transition-state theory on rev-vdW-DF2//r2SCAN+rVV10 run on pristine Ru(0001), reaction HfCp(NMe2)3 → Hf(C5H5)(NMe2)2* + NMe2* (HfCp(NMe2)3 = (cyclopentadienyl)tris(dimethylamido)hafnium) at a full inhibitor layer of acetic acid (bound by AcOH → C2H3O2* + ½ H2; 7.6 per nm²), less one molecule per cell,, 1.57 nm² surface unit cell, gas-phase pressure of 10 Pa (remark: not checked against measurements; from a constrained structure, not a true saddle; with estimated vibrations) finished: base-10 logarithm of the unimolecular rate constant from the adsorbed state in s⁻¹ at 250 °C = -33.2
transition-state theory on rev-vdW-DF2//r2SCAN+rVV10 run on pristine Mo(110), reaction TaCl5 → TaCl4* + Cl* at a full inhibitor layer of aniline (bound by aniline → C6H6N* + ½ H2; 2.6 per nm²), 1.54 nm² surface unit cell, gas-phase pressure of 10 Pa (remark: not checked against measurements; an unconfirmed saddle; the inhibitors move aside, over an unknown barrier; with estimated vibrations) finished: base-10 logarithm of the unimolecular rate constant from the adsorbed state in s⁻¹ at 400 °C = -0.1